Calculated properties

compound & symmetry & case & method & remark & result & experimental value \\
\hline
zinc-blende AlP & F-43m & +2% biaxial strain in the (001) plane & GW (G0W0 from PBE) & - & calculated lowest direct bandgap 3.898 eV & unstrained AlP (zincblende, F-43m): smallest direct gap 3.62 eV (298 K) \\
tetragonal Pb2HfRuO6 & I4/m & +1.2% biaxial strain in the (110) plane & CHGNet 0.3.0 (machine-learned potential) & - & E(ε) − E(0) 2.718 meV atom⁻¹; half-trace of the in-plane stress tensor (compression negative) 2.816 GPa & - \\
trigonal Cu2CdSnO4 & P312 & - & DFT-PBEsol & - & average volume per atom 13.8 Å³/atom & - \\
SnSe2 & - & sheet, +1% biaxial strain in its plane & SevenNet-0 (machine-learned potential) & without LO-TO splitting & highest Γ-point phonon frequency 185 1/cm & - \\
hexagonal WSeS & P-6m2 & +1.2% biaxial strain in the (0001) plane & PBE+D3(BJ) & - & ε⊥ (normal to the (0001) plane) -0.418 % & - \\
wurtzite GaAs & P63mc & +6.75% shear strain between [11-20] and [1-100] & MACE-MPA-0 (machine-learned potential) & - & E(ε) − E(0) 10.27 meV atom⁻¹; shearing stress (τ) 2.056 GPa & - \\
L10 VIr & P4/mmm & +1.5% biaxial strain in the (001) plane & PET-OMat-S (machine-learned potential) & - & lowest Γ-point phonon frequency excluding acoustic modes (imaginary reported as negative) 152.0 1/cm & - \\
Fe3NiSi & P213 & +2.4% biaxial strain in the (001) plane & DFT-PBEsol & - & average volume per atom 11.2 Å³/atom & - \\